Simulation summary

HSE06 run on monoclinic HfO2 (P21/c), Nb on Hf's site next to Y on Hf's site, charge +1, spin 1/2, about C1 symmetry, nucleus: Hf with 7 O at 2.03 to 2.29 Å, 2.14 Å from the atom with the most spin (remark: the isotropic part lacks core polarization) finished: ¹⁷⁷Hf HFC principal value Aii (lowest in magnitude) = -16.6 MHz, ¹⁷⁷Hf principal hyperfine coupling constant (middle by magnitude) = -17.6 MHz, largest-magnitude principal value of the ¹⁷⁷Hf hyperfine tensor = -19.5 MHz